Computed values

HSE06 gives Ca incorporated on the Hf sublattice adjacent to Ta incorporated on the Hf sublattice in monoclinic hafnium(IV) oxide (P21/c) (most stable configuration of each charge state) (remark: the supercell may bias an open shell's anisotropy; not checked against measurements) a minimum principal component of the elastic dipole tensor, charge state -2, Fermi level at the valence band maximum (positive for expansion) of 3.4 eV, a middle eigenvalue of the elastic dipole tensor, charge state -2, E_F at the valence band maximum (positive for lattice expansion) of 6.5 eV and a highest principal component of the elastic dipole tensor, P_max (charge state -2, Fermi level at the valence band maximum, positive for expansion of the host) of 14.9 eV.
DD-r2SCAN predicts that Sc incorporated on the Si sublattice in 3C-carborundum (F-43m) (most stable configuration of each charge state) (remark: not checked against measurements) has a P_min (q = 0), lowest principal value of the elastic dipole tensor P_ij (P > 0 for expansion) of 13.5 eV, a middle principal value of the elastic dipole tensor P_ij at q = 0 (positive = expands the crystal) of 14.1 eV and a highest principal component of the elastic dipole tensor, P_max (charge state 0, positive for expansion of the host) of 14.1 eV.